Calculated properties

* TiFePt3Ni3 (P-4m2): EAM (force field) elastic stiffness constant C44 92.75 GPa, Poisson's ratio (Hill) 0.375, polycrystalline P-wave velocity 4.361 km s⁻¹, polycrystalline transverse sound velocity 1.952 km s⁻¹, Debye temperature from elastic constants 279.2 K
* MoO3, 2D sheet, in-plane uniaxial ε = +1%, ⊥ shortest lattice translation, other dimensions kept constant: MACE-MPA-0 (machine-learned potential) strain energy 0.314 meV/atom, σ_2D (uniaxial, tensile positive) 0.523 N/m
* AlB2InP4 (Amm2, No. 38), +2% [001] uniaxial strain, lateral dimensions fixed: GGA-PBEsol ⟨d_NN⟩ 2.146 angstrom, shortest B–neighbor distance in the first coordination shell 2.034 angstrom, distance from boron to the furthest atom in its first coordination sphere 2.099 angstrom
* ordered Hf0.75Ti0.25O2 (Amm2, No. 38): GGA-PBE lattice parameter along the a axis 3.551 angstrom, length of lattice vector b 7.083 angstrom, lattice parameter c 10.49 angstrom, density 8.956 g/cm3, ⟨d_NN⟩ 2.002 angstrom
* AsI3 (R-3, No. 148): PBE+D3(BJ) density 5.225 g/cm3, ⟨d_NN⟩ 2.828 angstrom, lattice parameter along the a axis 7.081 angstrom, lattice parameter c 20.01 angstrom, ⟨d⟩ from the As site to its 6 NNs 2.869 angstrom [experiment: density 4.73 g/cm³ (hexagonal, 298 K), a = 7.19, c = 21.38 Å (DO5)]
* MoP2 (C2/m): GGA-PBE V/N 15 Å³/atom
* TiNiCuAl (P4mm): GGA-PBE mean density of states in a window of roughly ±0.2 eV centred on E_F 0.800 states/eV per atom, mean Fermi speed 3.582 10⁵ m/s, spin polarization around the Fermi energy 16.04 %, largest local magnetic moment (spin contribution) 0.440 Bohr magnetons, direction-averaged Drude plasma frequency 5.213 eV, in-plane Drude plasma frequency 5.604 eV
* 21R-CSi, uniaxially strained by +3% along [1-100]: GGA-PBEsol hole eff. mass (directional harmonic avg.) 0.558 m_0, strain energy 13.01 meV/atom, applied uniaxial stress (σ > 0 for tension) 13.38 GPa [experiment: unstrained CSi (4H, P63mc): hole mass 1 m_e (density-of-states)]